Formula; System; Theory; Remark; Work function Φ of the uncoated substrate [eV]
Mo(110) (clean surface); ordered monolayer of the phosphonic acid C8H19O3P (R-PO(OH)2 → RPO3H* + ½ H2, R = octyl), molecules packed at 4.09 per nm², 2 to a cell; optB88-vdW on rev-vdW-DF2 geometries; "not checked against measurements; noisy by about 0.05 eV"; 4.86
Ru(0001) (clean surface); ordered monolayer of the carboxylic acid C12H24O2 (R-COOH → RCOO* + ½ H2, R = undecyl), molecules packed at 3.97 per nm², 1 to a cell; optB88-vdW on rev-vdW-DF2 geometries; "not checked against measurements; noisy by about 0.05 eV"; 5.32
Cu(100) (clean surface); ordered monolayer of the thiol C8H18S (R-SH → RS* + ½ H2, R = octyl), molecules packed at 5.26 per nm², 2 to a cell; rev-vdW-DF2; not checked against measurements; 4.82
Ta(110) (clean surface); ordered monolayer of the carboxylic acid C9H18O2 (R-COOH → RCOO* + ½ H2, R = octyl), molecules packed at 3.72 per nm², 2 to a cell; optB88-vdW on rev-vdW-DF2 geometries; "not checked against measurements; noisy by about 0.05 eV"; 4.99
bare Ir(111); ordered monolayer of the phosphonic acid C8H19O3P (R-PO(OH)2 → RPO3H* + ½ H2, R = octyl), 5.24 molecules per nm², 1 per cell; optB88-vdW on rev-vdW-DF2 geometries; "not checked against measurements; noisy by about 0.05 eV"; 5.77
pristine TiN(100); ordered monolayer of the thiol C2H6S (R-SH → RS* + ½ H2, R = ethyl), molecules packed at 3.2 per nm², 2 to a cell; optB88-vdW on rev-vdW-DF2 geometries; "not checked against measurements; noisy by about 0.05 eV"; 3.19
bare W(110); ordered monolayer of the amine C8H19N (R-NH2 → RNH2*, R = octyl), 3.54 molecules per nm², 1 per cell; optB88-vdW on rev-vdW-DF2 geometries; "not checked against measurements; noisy by about 0.05 eV"; 5.06
Au(111) (clean surface); ordered monolayer of the phosphonic acid C12H27O3P (R-PO(OH)2 → RPO3* + H2, R = dodecyl), molecules packed at 3.43 per nm², 1 to a cell; optB88-vdW on rev-vdW-DF2 geometries; "not checked against measurements; noisy by about 0.05 eV; without the herringbone reconstruction"; 5.49
Ag(111) (clean surface); ordered monolayer of the thiol C6H6S (R-SH → RS* + ½ H2, R = phenyl), molecules packed at 3.97 per nm², 2 to a cell; optB88-vdW on rev-vdW-DF2 geometries; "not checked against measurements; noisy by about 0.05 eV"; 4.81